When P transport along the Σ11 (113)/[1-10] symmetric tilt grain boundary in face-centred cubic Cu is calculated with r²SCAN (remark: this method missed its lab check), the relative energy of substitutional P, referenced to the most stable P state there is 0.00 eV, the energy of the P_Cu–v_Cu pair above the most favourable P configuration there is 0.76 eV and the P interstitial(cy) energy relative to the P ground-state configuration there is 0.67 eV.
We ran PBEsol on P migration along the hcp Ru (10-11)[1-210] symmetric tilt GB (remark: the same calculation in r2SCAN missed its lab check) and found that its relative energy of substitutional P, referenced to the most stable P state there is 0.00 eV, its energy of the P_Ru–v_Ru pair above the most favourable P configuration there is 1.83 eV and its P interstitial(cy) energy relative to the P ground-state configuration there is 2.21 eV.